DFT results

According to DFT (r2SCAN), Nb₂Ti (I4/mmm, tetragonal) has an electronic DOS at the Fermi energy of 1.88 per eV per atom.
At the r2SCAN+U level, CuTi3V2(PO4)6 (P1) shows a conduction-band density-of-states effective mass of 9.9 m_0, a CB effective density of states at 300 K of 7.8e+20 cm^-3, a CB1–CB2 separation within the CBM spin channel of 0.35 eV, an exchange splitting between the conduction band minima of the two spin channels of 0.49 eV, a valence-band density-of-states effective mass of 14 m_0 and an effective density of states in the valence band at 300 K of 1.3e+21 cm^-3.